First-principles data

InGaZnO₄ in a low-density amorphous state at 5.24 g/cm³, O atom (bonded to 1 In, 1 Ga and 1 Zn; 3.03 Å from the defect) at an O vacancy (charge 0; the missing O was bonded to 1 Ga and 2 Zn; nearest metals Zn at 1.4 Å, Zn at 1.6 Å, Ga at 1.6 Å, Zn at 3.5 Å and Ga at 3.6 Å) / LAK on r2SCAN geometries (remark: such values missed their lab check; a learned potential made the glass) / ¹⁷O quadrupolar coupling constant C_Q: 4.82 MHz